DFT results

crystal  symmetry  case  method  remark  result
a-InGaZnO4 with OH coverage of 6.9 nm⁻²  -  Cl atom (in ClH2Si; bonded to Si) of reacted SiH2Cl2 (split into ClH2Si (on O) and Cl (on Ga)), coverage 0.86 per nm²  r²SCAN ΔSCF on r²SCAN+rVV10 geometries  its lab check passed, but had no case like this; one small patch, and a learned potential made the glass; the surface is metastable, as it has a lower form; other products may be lower  core-level Cl 2p3/2 binding energy (from the vacuum level of the adsorbate-free surface, calibrated to one measured line) 204.58 eV
SrNi2Ge  P63/mmc  r2SCAN structure  LAK + Boltzmann transport with a constant relaxation time  the same calculation in r2SCAN missed its lab check on Hall coefficients for a constant mean free path; so anisotropic that a polycrystal's value can lie far from the mean  ordinary weak-field Hall coefficient at 295 K (negative if electron-like) (field along a) -0.670 ×10⁻¹⁰ m³/C; ordinary weak-field Hall coefficient at 295 K (negative if electron-like) (field along c) 1.04 ×10⁻¹⁰ m³/C; ordinary weak-field Hall coefficient at 295 K (negative if electron-like) (averaged over directions) -0.101 ×10⁻¹⁰ m³/C
non-crystalline In–Ga–Zn oxide with [In]:[Ga]:[Zn] = 1:1:4  -  O atom (bonded to 1 Ga and 3 Zn; 3.31 Å from the defect) at an O vacancy (charge +2; the missing O was bonded to 1 In and 3 Zn; nearest metals Zn at 2.4 Å, Zn at 2.4 Å, Zn at 2.4 Å, In at 2.6 Å and Zn at 3.1 Å)  r²SCAN  not checked against measurements; a learned potential made the glass; includes a lasting rearrangement of the glass; without the cell's charged background, about 0.2 eV higher per unit of positive charge; with the core hole its sign may differ  initial-state O 1s binding-energy shift (relative to its element's mean in the defect-free film) 0.62 eV; initial-state O 1s binding-energy shift (relative to the same atom without the defect) -0.02 eV
V_O in a-In-Ga-O (In:Ga = 2:1)  -  mean over sites  HISS  a learned potential made the glass; leaves out levels buried in the valence band, so may be too shallow; some of its traps are shallow in r2SCAN, and may ionise in a larger cell  filled Kohn-Sham defect level relative to the conduction band minimum (charge 0) -1.47 eV
amorphous Ga-Zn oxide (Ga:Zn = 2:1)  -  O atom (bonded to 3 Ga; 2.59 Å from the defect) at an O vacancy (charge +2; the missing O was bonded to 3 Ga; nearest metals Ga at 2.2 Å, Ga at 2.2 Å, Ga at 2.8 Å, Ga at 3.3 Å and Zn at 3.4 Å)  r²SCAN  such values missed their lab check; a learned potential made the glass; includes a lasting rearrangement of the glass  quadrupole coupling C_Q of ¹⁷O 6.54 MHz; field-gradient asymmetry η 0.32
amorphous Si3N4 film surface with NH2 and NH site densities of 4.3 and 4.3 nm⁻², respectively  -  tricarbonyl(trimethylenemethane)ruthenium adsorbed on a full inhibitor layer of trichloro(propyl)silane (bound by Si(nPr)Cl3 + H* → SiC3H7Cl2* + HCl; 2.6 per nm²), less one molecule per cell,, 1.16 nm² cell  r²SCAN+rVV10  not checked against measurements; one patch of a glass that a learned potential made; the slab has a lower form  molecular adsorption energy (negative if bound) -0.52 eV
Ti5Si3  P63/mcm  Co on Si's site  RPBE on r²SCAN geometries  -  magnetic moment of Co 0.0 μB
gas-phase reaction PtMe2(tmeda) → PtMe(tmeda) + Me  -  tmeda: tetramethylethylenediamine  a collision-limit estimate on r²SCAN-D4//PBE0-D3(BJ)  not checked against measurements  log10 of an upper bound on the high-pressure rate constant in s⁻¹ (200 °C) -12.9; log10 of an upper bound on the high-pressure rate constant in s⁻¹ (300 °C) -7.3; log10 of an upper bound on the high-pressure rate constant in s⁻¹ (400 °C) -3.3